First-principles data

Within HSE06 on r²SCAN+rVV10 geometries, a 5-layer stack of BN in Ab Ba Ac Ba Ab stacking (sites lettered from the bottom, anions in capitals) (remark: not checked against measurements) is found to have an E_VBM − E_vac (top-side vacuum, k at 0.95 of Γ→K) of -6.625 eV, a share of the VBM partial charge density in layer 1 from the bottom of 31 %, a share of the VBM partial charge density in layer 2 from the bottom of 19 %, a share of the VBM partial charge density in layer 3 from the bottom of 0.00 %, a share of the VBM partial charge density in layer 4 from the bottom of 19 % and a share of the VBM partial charge density in layer 5 from the bottom of 31 %.

Within harmonic transition-state theory on RPBE//rev-vdW-DF2, the reaction Ta(N(CH3)2)3(NH)* → Ta(N(CH3)2)3N* + H* on N-terminated ε-TaN(10-11) is found to have a log10 of the forward rate constant in s⁻¹ at 200 °C of -0.3, a log10 of the forward rate constant in s⁻¹ at 300 °C of 2.0, a log10 of the forward rate constant in s⁻¹ at 400 °C of 3.6 and a lg(k_rev/s⁻¹) at 300 °C, site-normalised, unit coverages of -7.2.

The P-F pair (P_N–F_i) in hexagonal GaN (charge +3, atom: F with 3 Ga at 1.93 to 2.21 Å and 1 P at 2.44 Å, part of the defect) was studied in HSE06 ΔSCF on r²SCAN geometries (remark: such values missed their lab check, which had only other elements), where its F 1s binding energy minus that of fluorine substituting for nitrogen in charge state +2 equals -0.59 eV.

Within a mean-field microkinetic model on rev-vdW-DF2 (worse than guessing on published processes), the thermal ALD recipe for Rh on Rh(111) (Rh(acac)(cod)/purge/NH3/purge/H2/purge) (doses: 10 Pa for 2 s then 100 Pa for 10 s then 100 Pa for 10 s, with 5 s purges, acac: acetylacetonate, cod: 1,5-cyclooctadiene) (remark: this model missed its lab check; the model has no sink for the precursor's carbon, so any that stays limits growth; no sign that the precursor is stable; the precursor may go on decomposing, so the real window may end far lower; the film may be impure) is found to have a maximum deposition temperature within the ALD window, scanned from 50 to 400 °C of 400 °C.

Within transition-state theory on ωB97M-V//r²SCAN+rVV10, the reaction RuO2(OH)(μ-O)* + H2 → RuHO(OH)2(μ-O)* on methylated amorphous SiO2 (a model of SiOCH), with 2.8 Si-CH3 and 1.4 OH per nm², carrying the product of C-H* + RuO4 → C-(RuO4·H)* (10 Pa gas pressure, 1.45 nm² cell) (remark: not checked against measurements; one patch of a glass that a learned potential made; the slab may have a lower form) is found to have an Arrhenius activation energy of the surface reaction starting from the adsorbed state at 250 °C of 1.27 eV, a log k (base 10, k in s⁻¹) for the surface reaction from the adsorbed state at 250 °C of -1.7, a log10(k_rev/s⁻¹) at 250 °C of -8.1 and a log10 of the gross forward rate per site in s⁻¹ at 250 °C, not corrected for the reverse reaction of -9.8.

The V_B–H complex in ZrB2 in P6/mmm (H at a site neighboring 1 B) was studied in r²SCAN+rVV10 on rescaled r²SCAN geometries (remark: not checked against measurements), where its vacancy trapping energy of interstitial hydrogen neglecting zero-point energy (positive when trapping is favorable) equals 1.89 eV and its energy released when the vacancy captures an interstitial H atom (positive if exothermic, with r²SCAN zero-point correction) equals 1.97 eV.

Within TASK on r²SCAN geometries, R3m InGaZnO4 with 11.1% of the Ga atoms replaced by Hf (1.4×10²¹ cm⁻³) (Ga and Zn on separate crystal planes, periodically arranged neutral dopants, cell fixed to the undoped r2SCAN one, spin-orbit interaction omitted) (remark: not checked against measurements) is found to have an EF − EC (rigid-band approximation, undoped host at the same electron concentration) of 1.249 eV and a g(EF) of the undoped host in the rigid-band model at equal electron concentration of 2.1e+21 per eV per cm³.

Within r2SCAN, an O atom (bonded to 1 In and 2 Ga; 2.97 Å from the defect) at interstitial H (charge -1; as H on metal; nearest metals In at 1.9 Å, In at 2.0 Å, Ga at 2.6 Å, In at 2.9 Å and Ga at 3.4 Å) in In-Ga-O in the amorphous phase (In:Ga at. ratio 1:1) (remark: not checked against measurements; a learned potential made the glass; usually not the lowest form at this charge; includes a lasting rearrangement of the glass; without the cell's charged background, about 0.2 eV higher per unit of positive charge; with the core hole its sign may differ) is found to have an initial-state O 1s binding energy relative to the average for oxygen in the defect-free film of -0.10 eV and an initial-state ΔBE(O 1s) vs. the same atom without the defect of -0.12 eV.

Within harmonic transition-state theory on optB88-vdW//rev-vdW-DF2, the surface reaction CH3CH2CH(a) → CH3CH2C(a) + H(a) on the Si termination of TiSi(210) (unit cell axes b < c < a) (remark: the same calculation in rev-vdW-DF2 missed its lab check on barriers) is found to have a log10 of the forward rate constant in s⁻¹ at 200 °C of 4.3, a log10 of the forward rate constant in s⁻¹ at 300 °C of 5.9, a log10 of the forward rate constant in s⁻¹ at 400 °C of 7.0 and a lg(k_rev/s⁻¹) at 300 °C, site-normalised, unit coverages of 8.4.

Within a collision-limit estimate on r²SCAN-D4//PBE0-D3(BJ), the gas-phase reaction GeH3Br → GeH2Br + H (remark: not checked against measurements) is found to have an upper-bound log10 k(p→∞) at 200 °C, with k in s⁻¹ of -19.3, an upper-bound log10 k(p→∞) at 300 °C, with k in s⁻¹ of -12.9 and an upper-bound log10 k(p→∞) at 400 °C, with k in s⁻¹ of -8.4.

Mo-site Fe in free-standing 2H-MoSe2 single layer was studied in r²SCAN+rVV10 with spin–orbit coupling (remark: such values missed their lab check), where its (1−/0) level relative to the valence band maximum equals 1.04 eV, its (1−/0) level's depth below the conduction band minimum equals 0.43 eV, its position of the 0/-1 defect transition level relative to E_vac equals -4.45 eV, its (2−/1−) level relative to the valence band maximum equals 1.92 eV, its (2−/1−) level's depth below the conduction band minimum equals -0.46 eV and its position of the -1/-2 defect transition level relative to E_vac equals -3.56 eV.

the reaction AlH(CH3)F* → Al(CH3)F* + H* on Al-terminated Al3Ta(110) was studied in rev-vdW-DF2, where its breaking Al-H bond distance at the TS equals 2.96 angstrom, its TS imaginary mode frequency with a frozen slab (absolute value) equals 387 1/cm, its q_Bader(ads) at the TS equals -1.09 e and its zero-point energy correction to the forward activation energy equals -0.08 eV.

Within r²SCAN ΔSCF on r²SCAN+rVV10 geometries, a Br atom (bonded to Si and Co of the surface; one of 2 alike) of reacted Br2 (split into 2 × Br (on Co and Si)) on clean Si-Co-Si trilayer-terminated CoSi2(111) (surface coverage 0.91 nm⁻²) (remark: its lab check passed, but had no case like this; other products may be lower) is found to have an EB(Br 3d5/2) (EF = 0, calibrated to one experimental line) of 68.94 eV.

Within HSE06, W-for-Hf substitution in a freestanding 1T-phase HfSe2 monolayer (remark: not checked against measurements) is found to have a formation energy when neutral (from bcc W and hcp Hf) of 4.37 eV.

Within r²SCAN+rVV10, the Ruddlesden-Popper form of Sr5Ti4O13 ((001) film clamped to the lattice of SrRuO3, space group Ccc2) (remark: not checked against measurements; its symmetry isn't settled) is found to have an effective coordination number (ECoN) of Ti of 6, a maximum displacement of titanium atoms from their ideal sites of 0.06 angstrom and a maximum displacement of oxygen atoms from their ideal sites of 0.06 angstrom.

Within ωB97M-V//ωB97X-D3(BJ), gaseous Mo(MeCp)(CO)(NO) (name: carbonyl(methylcyclopentadienyl)(nitrosyl)molybdenum) (remark: not checked against measurements) is found to have a VEA of 1.09 eV, an adiabatic electron affinity of 1.45 eV and a VDE of the anion of 2.00 eV.

the gas-phase reaction MoOF4 + B(OH)(OSiH3)2 → MoO(OB(OSiH3)2)F3 + HF (second reactant: a molecular model of boron's hydroxyl; surface modeled: silica) was studied in transition-state theory with Eckart tunneling on ωB97M-V//ωB97X-D3(BJ) (remark: not checked against measurements), where its high-pressure-limit log₁₀(reaction efficiency per collision) at 100 °C equals -9.2, its high-pressure-limit log₁₀(reaction efficiency per collision) at 200 °C equals -8.5, its high-pressure-limit log₁₀(reaction efficiency per collision) at 300 °C equals -8.0 and its high-pressure-limit log₁₀(reaction efficiency per collision) at 400 °C equals -7.6.

An O atom (neighbours Zn at 1.95 Å (which has 4 O), In at 2.11 Å (5 O), In at 2.15 Å (5 O), In at 2.22 Å (6 O); 3.22 Å from the defect) at an O vacancy (charge +1; the missing O was bonded to 2 In, 1 Ga and 1 Zn; nearest metals In at 1.9 Å, Zn at 2.2 Å, In at 2.4 Å, Ga at 2.6 Å and Ga at 3.7 Å) in amorphous mixed oxide of indium, gallium and zinc in the atomic proportions 2:3:1 was studied in LAK on r²SCAN geometries (remark: not checked against measurements; a learned potential made the glass; it may ionize in a larger cell; this form is never the stable one in HSE06), where its ¹⁷O a_iso equals -53.6 MHz, its smallest-magnitude principal value of the ¹⁷O hyperfine tensor equals -45.1 MHz, its intermediate-magnitude ¹⁷O A-tensor principal component equals -45.5 MHz and its ¹⁷O HFC tensor principal value of greatest magnitude equals -70.1 MHz.

Within r²SCAN+rVV10, the reaction HCl(g) → HCl(surface, split or whole) on hydroxylated α-Al2O3(0001), with 15.3 bridging OH per nm², after adsorbing 2.9 HCl per nm² (1.37 nm² cell) (remark: not checked against measurements) is found to have a mean differential reaction energy over the range from zero to this coverage of -0.79 eV and a mean reaction energy between 1.5 nm⁻² and this coverage of -0.65 eV.

An O atom (bonded to 3 In and 1 Zn; 3.42 Å from the defect) at an O vacancy (charge 0; the missing O was bonded to 1 Ga and 3 Zn; nearest metals Zn at 1.7 Å, Zn at 1.8 Å, Ga at 1.8 Å, Zn at 2.6 Å and In at 3.4 Å) in a-InGaZnO4 was studied in LAK on r²SCAN geometries (remark: such values missed their lab check; a learned potential made the glass), where its ¹⁷O quadrupolar coupling constant C_Q equals -2.90 MHz.

Within transition-state theory on r²SCAN+rVV10, the reaction C5H4N* + H2O → pyridine + OH* at a full inhibitor layer of pyridine (bound by pyridine → C5H4N* + ½ H2; 4.7 per nm²) on bare copper(111) (10 Pa gas pressure, 1.48 nm² cell) (remark: this method missed its lab check on layers' densities and losses) is found to have an Ea for desorption of the gaseous product (Arrhenius, 250 °C) of 0.58 eV, a log10(ν_des / s⁻¹) of the gaseous product at 250 °C of 17.3 and a log10 of the first-order rate constant for desorption of the gaseous product in s⁻¹ at 250 °C of 11.7.

Within r²SCAN+rVV10, the reaction Si-O + H2O → Si-OH + H-O of one molecule with one Si-O bond in Si2N2O (amorphous) (representative scissile bond of 1.64 Å, attacked Si center bearing 1 O and 3 N, departing O 2-fold coordinated by Si with a bond angle of 128°) (remark: a learned potential made the glass; other bonds change too; the attacked bond doesn't fully break) is found to have a ZPVE contribution to the reaction energy ΔEr (w.r.t. the gas-phase reactant and guest-free glass) of 0.13 eV.

A Na interstitial (Na_i) in Al7BN8 in Cm (alloy with an ordered atomic arrangement) was studied in r²SCAN with HSE06 band edges (remark: a lower state may be missing; the carriers may be the host's own; the host's gap may be too narrow), where its (0/1+) level relative to the valence band maximum equals 4.24 eV and its (0/1+) level's depth below the conduction band minimum equals 0.84 eV.

A Ga atom (bonded to 4 O; 3.73 Å from the defect) at an O vacancy holding one H (charge -1; as H on metal; the missing O was bonded to 2 Ga and 2 Zn; nearest metals Ga at 1.5 Å, Ga at 1.6 Å, Zn at 1.9 Å, Zn at 2.4 Å and Zn at 2.9 Å) in Ga-Zn-O in the amorphous phase (Ga:Zn at. ratio 1:1) was studied in r2SCAN (remark: not checked against measurements; a learned potential made the glass; metals trap two of the electrons, and in HSE06 such forms are almost never as stable as charge +1; without the cell's charged background, about 0.2 eV higher per unit of positive charge; with the core hole its sign may differ), where its initial-state Ga 1s binding energy relative to the average for gallium in the defect-free film equals -0.43 eV and its initial-state ΔBE(Ga 1s) vs. the same atom without the defect equals -0.12 eV.